Computed values

DFT-HSE06 run on trigonal NbWSe₃Te (P3m1, no. 156), vanadium incorporated on the niobium sublattice, 1 in 4 finished: total spin moment per cell = 3.799 Bohr magnetons, largest atomic spin magnetic moment = 1.718 Bohr magnetons